Computed values

LiY2AlO [P4/mmm] | r2SCAN | interband imaginary permittivity ε″ at 0.5 eV: 24 | interband imaginary permittivity ε″ at 0.75 eV: 28 | interband imaginary permittivity ε″ at 1 eV: 17 | interband imaginary permittivity ε″ at 1.25 eV: 17 | interband imaginary permittivity ε″ at 1.5 eV: 18 | interband imaginary permittivity ε″ at 2 eV: 14
La3PtCu2In3 [P-62m] | r2SCAN | interband imaginary permittivity ε″ at 3 eV: 11 | interband imaginary permittivity ε″ at 5 eV: 7.6
Sr2PdGa3Ge4 [P-4m2] | r2SCAN | interband imaginary permittivity ε″ at 0.5 eV: 82 | interband imaginary permittivity ε″ at 0.75 eV: 50 | interband imaginary permittivity ε″ at 1 eV: 32 | interband imaginary permittivity ε″ at 1.25 eV: 23 | interband imaginary permittivity ε″ at 1.5 eV: 19 | interband imaginary permittivity ε″ at 2 eV: 21
BaYAu2 [P4/mmm] | r2SCAN | interband imaginary permittivity ε″ at 3 eV: 9.1 | interband imaginary permittivity ε″ at 5 eV: 5.3
LaFeP [P4/nmm] | r2SCAN+rVV10 | interband imaginary permittivity ε″ at 3 eV: 11 | interband imaginary permittivity ε″ at 5 eV: 9.5
SrAu2P [I-4m2] | r2SCAN | interband imaginary permittivity ε″ at 3 eV: 23 | interband imaginary permittivity ε″ at 5 eV: 6.2
Co3CrN4 [I-42m] | r2SCAN | interband imaginary permittivity ε″ at 0.5 eV: 88 | interband imaginary permittivity ε″ at 0.75 eV: 63 | interband imaginary permittivity ε″ at 1 eV: 42 | interband imaginary permittivity ε″ at 1.25 eV: 32 | interband imaginary permittivity ε″ at 1.5 eV: 25 | interband imaginary permittivity ε″ at 2 eV: 20
TaCrSi4 [C2/m] | r2SCAN | interband imaginary permittivity ε″ at 0.5 eV: 20 | interband imaginary permittivity ε″ at 0.75 eV: 17 | interband imaginary permittivity ε″ at 1 eV: 14 | interband imaginary permittivity ε″ at 1.25 eV: 14 | interband imaginary permittivity ε″ at 1.5 eV: 14 | interband imaginary permittivity ε″ at 2 eV: 17
Hf2Zr3Zn [P4/mmm] | r2SCAN | interband imaginary permittivity ε″ at 0.5 eV: 63 | interband imaginary permittivity ε″ at 0.75 eV: 41 | interband imaginary permittivity ε″ at 1 eV: 34 | interband imaginary permittivity ε″ at 1.25 eV: 31 | interband imaginary permittivity ε″ at 1.5 eV: 25 | interband imaginary permittivity ε″ at 2 eV: 20
L12 UTl3 | r2SCAN | interband imaginary permittivity ε″ at 0.5 eV: 82 | interband imaginary permittivity ε″ at 0.75 eV: 63 | interband imaginary permittivity ε″ at 1 eV: 58 | interband imaginary permittivity ε″ at 1.25 eV: 48 | interband imaginary permittivity ε″ at 1.5 eV: 33 | interband imaginary permittivity ε″ at 2 eV: 19
Zr3Te [P4/mmm] | r2SCAN | interband imaginary permittivity ε″ at 3 eV: 13 | interband imaginary permittivity ε″ at 5 eV: 13
YPd7Ge2 [I4/mmm] | r2SCAN | interband imaginary permittivity ε″ at 3 eV: 14 | interband imaginary permittivity ε″ at 5 eV: 7.5
Mg2Cu3Ge2 [C2/m] | r2SCAN | interband imaginary permittivity ε″ at 0.5 eV: 52 | interband imaginary permittivity ε″ at 0.75 eV: 43 | interband imaginary permittivity ε″ at 1 eV: 35 | interband imaginary permittivity ε″ at 1.25 eV: 26 | interband imaginary permittivity ε″ at 1.5 eV: 27 | interband imaginary permittivity ε″ at 2 eV: 22
SrLaMg2 [Fm-3m] | r2SCAN | interband imaginary permittivity ε″ at 3 eV: 6.6 | interband imaginary permittivity ε″ at 5 eV: 2.9
Y2Rh3Pt [R-3m] | r2SCAN | interband imaginary permittivity ε″ at 3 eV: 16 | interband imaginary permittivity ε″ at 5 eV: 7.4
HfNi2As [P63/mmc] | r2SCAN | interband imaginary permittivity ε″ at 3 eV: 15 | interband imaginary permittivity ε″ at 5 eV: 13